Calculated properties

We ran r2SCAN+rVV10 on monoclinic (P21/c) Hf0.5Zr0.5O2 with Sc on 6.25% of the cation sites and compensating vacancies on 1.56% of the O sites (clamped to the polar phase's (001) plane at +2% biaxial strain, in its own lowest orientation, one quasi-random Hf15Zr15Sc2O63 cell) and found that its mean net Bader charge of Sc is 2.11 e, its mean net Bader charge of Hf is 2.72 e, its mean net Bader charge of Zr is 2.68 e and its mean net Bader charge of O is -1.35 e.
We ran r2SCAN+rVV10 on HfO₂:Sc (Pca2₁, 12.5% cation-site substitution, 3.12% of O sites vacant for charge balance) ((111) film, 0% biaxial strain, one Hf₂₈Sc₄O₆₂ SQS) and found that its mean net Bader charge of Sc is 2.12 e, its mean net Bader charge of Hf is 2.72 e and its mean net Bader charge of O is -1.37 e.
We ran r2SCAN+rVV10 on polar orthorhombic (Pca21) ZrO2 with Sc on 6.25% of the cation sites and compensating vacancies on 1.56% of the O sites (clamped to the polar phase's (111) plane at +3% biaxial strain, in its own lowest orientation, one quasi-random Zr30Sc2O63 cell) (remark: the best-oriented polar phase is strongly distorted) and found that its mean net Bader charge of Sc is 2.12 e, its mean net Bader charge of Zr is 2.69 e and its mean net Bader charge of O is -1.35 e.